At the HSE03 level, a trigonal SnSi3(10-10) slab (P-3m1, no. 164) (14.0 Å film with H-terminated surfaces) (remark: doubtful: the step to a band edge, which was taken from another method's bands, may not hold here) shows a computed minimum direct band gap of 0.670 eV. According to DFT (r2SCAN), a trigonal ZnCd2S2Se(11-20) slab (P3m1, no. 156) (thickness t = 8.3 Å) has a computed minimum direct band gap of 2.104 eV.